First-principles data

10 µm of 2H-SiC, doped to 1e16 cm⁻³ by Quantum ESPRESSO (PBE) (remark: an upper limit) => log10 of the tunnelling current at breakdown -20 A/cm²
3C-BN (21 µm thick, doping 2e15 cm⁻³) by Band-to-band tunnelling model with HSE06 gap and PBE momentum matrix elements (remark: an upper limit) => log10 of the tunnelling current at breakdown -20 A/cm²
InP region 0.5 µm thick with a doping level of 1 × 10¹⁵ cm⁻³ by band-to-band tunnelling in the simulated diode, from HSE06-matched PBE bands => log10 of the tunnelling current at breakdown -11.3 A/cm²